| Crystal | Case | Functional | Remark | Result |
|---|---|---|---|---|
| adsorbate-free Cu (111) facet | Cl atom (bonded to 3 Cu of the surface) of the adsorbed product of the step MoO2Cl2 → MoO2Cl* + Cl*, θ = 1.14 nm⁻² | RPBE ΔSCF on r²SCAN+rVV10 geometries | its lab check passed, but had no case like this; the product may have lower forms | core-level Cl 2p3/2 binding energy (from the Fermi level, calibrated to one measured line) 198.37 eV |
| bare, unpassivated amorphous InGaZnO4 | Cl atom (in ClH2Si; bonded to Si, and to Zn of the surface) of reacted SiH2Cl2 (split into ClH2Si (on O and Zn) and Cl (on Ga)), θ = 0.86 nm⁻² | HSE06 ΔSCF on r²SCAN+rVV10 geometries | its lab check passed, but had no case like this; one small patch, and a learned potential made the glass; other products may be lower | core-level Cl 2p3/2 binding energy (from the vacuum level of the adsorbate-free surface, calibrated to one measured line) 206.20 eV |
| hydroxylated wurtzite ZnO(0001), with 5.6 bridging OH per nm² | Cl atom (bonded to Zn of the surface; accepting an H bond from O) of reacted SiCl4 (split into Cl3Si (on O) and Cl (on Zn)), coverage 0.92 per nm² | PBEsol ΔSCF on r²SCAN+rVV10 geometries | its lab check passed, but had no case like this; the slab has an unscreened polarization field; the slab's own field lowers the top's lines by roughly 0.2 eV against the substrate's; other products may be lower | core-level Cl 2p3/2 binding energy (from the vacuum level of the adsorbate-free surface, calibrated to one measured line) 201.32 eV |
| (0001)-oriented β-Si3N4 with surface concentrations of 6.0 × 10¹⁴ NH2/cm² and 6.0 × 10¹⁴ NH/cm² | Cl atom (bonded to Hf; accepting an H bond from N; one of 3 alike) of intact adsorbed HfCl4, θ = 0.67 nm⁻² | PBEsol ΔSCF on r²SCAN+rVV10 geometries | its lab check passed, but had no case like this | core-level Cl 2p3/2 binding energy (from the vacuum level of the adsorbate-free surface, calibrated to one measured line) 203.50 eV |
| half-monolayer (2×1) phase of O in triply coordinated sites on Mo(110) | Cl atom (in Cl3Ti; bonded to Ti) of the adsorbed product of the step TiCl4 → TiCl3* + Cl*, θ = 0.89 nm⁻² | r²SCAN ΔSCF on r²SCAN+rVV10 geometries | its lab check passed, but had no case like this; the product may have lower forms | core-level Cl 2p3/2 binding energy (from the Fermi level, calibrated to one measured line) 198.32 eV |
| adsorbate-free Ru (0001) facet | Cl atom (bonded to Nb, and to Ru of the surface; one of 2 alike) of intact adsorbed NbCl5, θ = 0.99 nm⁻² | PBEsol ΔSCF on r²SCAN+rVV10 geometries | its lab check passed, but had no case like this | core-level Cl 2p3/2 binding energy (from the Fermi level, calibrated to one measured line) 198.86 eV |
| amorphous HfO2 bearing 6.7 OH groups per square nanometer | Cl atom (bonded to Hf of the surface) of reacted HCl (split into Cl (on Hf) and H (on O)), θ = 0.84 nm⁻² | PBEsol ΔSCF on r²SCAN+rVV10 geometries | its lab check passed, but had no case like this; one small patch, and a learned potential made the glass; other products may be lower | core-level Cl 2p3/2 binding energy (from the vacuum level of the adsorbate-free surface, calibrated to one measured line) 203.01 eV |
| adsorbate-free Rh (111) facet | Cl atom (bonded to Al, and to Rh of the surface) of intact adsorbed AlMeCl2, θ = 1.01 nm⁻² | RPBE ΔSCF on r²SCAN+rVV10 geometries | its lab check passed, but had no case like this | core-level Cl 2p3/2 binding energy (from the Fermi level, calibrated to one measured line) 198.58 eV |
| amorphous SiO2 bearing 4.1 OH groups per square nanometer | Cl atom (in AlCl; bonded to Al) of the adsorbed product of the step O-H* + O-AlMeCl* → (O)2AlCl* + CH4 (earlier: AlMe2Cl monomer binds at O-H and loses Me as CH4), θ = 0.69 nm⁻² | HSE06 ΔSCF on r²SCAN+rVV10 geometries | its lab check passed, but had no case like this; one small patch, and a learned potential made the glass; the surface is metastable, as it has a lower form; the product may have lower forms | core-level Cl 2p3/2 binding energy (from the vacuum level of the adsorbate-free surface, calibrated to one measured line) 204.93 eV |
| F/Si(100)-(2×1) (1 ML, one F per dimer atom) | Cl atom (bonded to Si of the surface) of reacted SiHCl3 (split into Cl2FHSi (with F from the slab, with no bond to the surface) and Cl (on Si)), θ = 0.85 nm⁻² | PBEsol ΔSCF on r²SCAN+rVV10 geometries | its lab check passed, but had no case like this; other products may be lower | core-level Cl 2p3/2 binding energy (from the vacuum level of the adsorbate-free surface, calibrated to one measured line) 205.02 eV |
| adsorbate-free Ir (111) facet | Cl atom (bonded to 3 Ir of the surface) of reacted Si2Cl6 (split into Cl2Si (on Ir), Cl3Si (on Ir) and Cl (on Ir)), θ = 0.98 nm⁻² | RPBE ΔSCF on r²SCAN+rVV10 geometries | its lab check passed, but had no case like this; other products may be lower | core-level Cl 2p3/2 binding energy (from the Fermi level, calibrated to one measured line) 198.78 eV |
| amorphous Al2O3 bearing 7.2 OH groups per square nanometer | Cl atom (bonded to Si; one of 2 alike) of intact adsorbed SiHCl3, θ = 0.90 nm⁻² | HSE06 ΔSCF on r²SCAN+rVV10 geometries | its lab check passed, but had no case like this; one small patch, and a learned potential made the glass; the surface is metastable, as it has a lower form; at best metastable, as a reacted form is lower; a bond of the surface opens | core-level Cl 2p3/2 binding energy (from the vacuum level of the adsorbate-free surface, calibrated to one measured line) 204.84 eV |
| adsorbate-free W (110) facet | Cl atom (in Cl2Mo; bonded to Mo, and to W of the surface; one of 2 alike) of reacted MoCl5 (split into Cl2Mo (on W) and 3 × Cl (on W)), θ = 0.88 nm⁻² | RPBE ΔSCF on r²SCAN+rVV10 geometries | its lab check passed, but had no case like this; other products may be lower | core-level Cl 2p3/2 binding energy (from the Fermi level, calibrated to one measured line) 198.97 eV |
| hydroxylated rutile SnO2(110), with 4.7 terminal OH and 4.7 bridging OH per nm² | Cl atom (in Cl3Hf; bonded to Hf; accepting an H bond from O; one of 3 alike) of the adsorbed product of the step O-H* + HfCl4 → O-HfCl3* + HCl, θ = 0.78 nm⁻² | HSE06 ΔSCF on r²SCAN+rVV10 geometries | its lab check passed, but had no case like this; the product may have lower forms | core-level Cl 2p3/2 binding energy (from the vacuum level of the adsorbate-free surface, calibrated to one measured line) 203.83 eV |
| adsorbate-free Co (0001) facet | Cl atom (in Cl2MoO; bonded to Mo, and to Co of the surface) of reacted MoOCl4 (split into Cl2MoO (on Co) and 2 × Cl (on Co)), θ = 1.19 nm⁻² | r²SCAN ΔSCF on r²SCAN+rVV10 geometries | its lab check passed, but had no case like this; other products may be lower | core-level Cl 2p3/2 binding energy (from the Fermi level, calibrated to one measured line) 198.68 eV |
| bare TiSi2 (001) substrate (C54 phase) | Cl atom (in AlCl3; bonded to Al, and to Ti of the surface; one of 3 alike) of reacted AlCl3 (inserted into a surface bond), θ = 0.64 nm⁻² | PBEsol ΔSCF on r²SCAN+rVV10 geometries | its lab check passed, but had no case like this; the thin slab distorts; the surface is metastable, as it has a lower form; other products may be lower | core-level Cl 2p3/2 binding energy (from the Fermi level, calibrated to one measured line) 199.35 eV |
| orthorhombic Hf0.5Zr0.5O2 between TiN(111) electrodes with 5.6 more O per nm² | added Cl atom (bonded to 3 Ti at 2.43 to 2.56 Å and 3 Zr at 2.52 to 3.10 Å; 1.6 Å into the orthorhombic Hf0.5Zr0.5O2 from the electrode's outer plane that the polarization points away from) at Cl on O's site (1.6 Å into the orthorhombic Hf0.5Zr0.5O2 from the electrode's outer plane that the polarization points away from) in a stack | LAK ΔSCF on r²SCAN geometries | atoms' shifts narrowly missed their lab check; one small model of the interface; the oxide has a head-to-head domain wall; the oxide's binding energies are probably too high | core-level Cl 2p3/2 binding energy (from the Fermi level, calibrated to one measured line) 201.42 eV |
| clean AlN(10-10) | Cl atom (bonded to Al of the surface) of reacted SiMe3Cl (split into C3H9Si (on Al and N) and Cl (on Al)), θ = 1.08 nm⁻² | r²SCAN ΔSCF on r²SCAN+rVV10 geometries | its lab check passed, but had no case like this; other products may be lower | core-level Cl 2p3/2 binding energy (from the vacuum level of the adsorbate-free surface, calibrated to one measured line) 203.49 eV |
| TaN(100) (cubic, clean, distorted) | Cl atom (in Cl2HSi; bonded to Si, and to Ta of the surface; one of 2 alike) of reacted SiHCl3 (split into Cl2HSi (on Ta) and Cl (on Ta)), θ = 0.65 nm⁻² | r²SCAN ΔSCF on r²SCAN+rVV10 geometries | its lab check passed, but had no case like this; the thin slab distorts; the surface is metastable, as it has a lower form; the slab is probably too thin, so it may be 0.4 eV off; other products may be lower | core-level Cl 2p3/2 binding energy (from the Fermi level, calibrated to one measured line) 200.35 eV |
| gaseous dichlorodioxomolybdenum (MoO2Cl2) | Cl atom (bonded to Mo; one of 2 alike), isolated-molecule calculation | RPBE ΔSCF on r²SCAN+rVV10 geometries | its lab check passed, but lacked some of these elements | core-level Cl 2p3/2 binding energy (from the vacuum level, calibrated to one measured line) 206.42 eV; core-level Cl 2p3/2 binding-energy shift (relative to Cl bonded to H in gaseous HCl) -0.96 eV |
| clean GaN(10-10) | Cl atom (in C2H6ClSi; bonded to Si, and to Ga of the surface) of reacted SiMe3Cl (split into C2H6ClSi (on Ga and N) and CH3 (on Ga)), θ = 1.01 nm⁻² | r²SCAN ΔSCF on r²SCAN+rVV10 geometries | its lab check passed, but had no case like this; other products may be lower | core-level Cl 2p3/2 binding energy (from the vacuum level of the adsorbate-free surface, calibrated to one measured line) 205.26 eV |
| gaseous tantalum pentachloride (TaCl5) | Cl atom (bonded to Ta; Cl-Ta 2.32 Å; one of 2 alike), isolated-molecule calculation | RPBE ΔSCF on r²SCAN+rVV10 geometries | its lab check passed, but lacked some of these elements | core-level Cl 2p3/2 binding energy (from the vacuum level, calibrated to one measured line) 205.45 eV; core-level Cl 2p3/2 binding-energy shift (relative to Cl bonded to H in gaseous HCl) -1.94 eV |
| clean CoSi2(111) with the surface stacking sequence Si/Co/Si | Cl atom (bonded to Si and Co of the surface) of reacted TaCl5 (split into Cl3Ta (on Co and Si), Cl (on Si) and Cl (on Co and Si)), θ = 0.91 nm⁻² | RPBE ΔSCF on r²SCAN+rVV10 geometries | its lab check passed, but had no case like this; other products may be lower | core-level Cl 2p3/2 binding energy (from the Fermi level, calibrated to one measured line) 198.75 eV |
| gaseous trichlorosilane (SiHCl3) | Cl atom (bonded to Si; one of 3 alike), isolated molecule | PBEsol ΔSCF on r²SCAN+rVV10 geometries | - | core-level Cl 2p3/2 binding energy (from the vacuum level, calibrated to one measured line) 206.59 eV; core-level Cl 2p3/2 binding-energy shift (relative to Cl bonded to H in gaseous HCl) -0.80 eV |